First-principles data

We ran DFT-r2SCAN on interstitial copper (Cu_i) in lithium chromate (R-3) and found that its net cell magnetic moment change ΔM for one added Cu atom is 1 μ_B.